Computed values

When O on C's site next to S on C's site in C [Fd-3m] (charge +1, spin 1/2, about Cs symmetry, nucleus: C with 4 C at 1.53 to 1.55 Å, 2.33 Å from the atom with the most spin, mean of 2 alike) is calculated with PBEsol on HSE06 geometries, the ¹³C isotropic hyperfine parameter a$_{iso}$ is 40.7 MHz, the dipolar ¹³C hyperfine coupling constant T (A∥ = a$_{iso}$ + 2T) is 4.55 MHz and the Voronoi atomic spin population ρ is 0.041 electrons.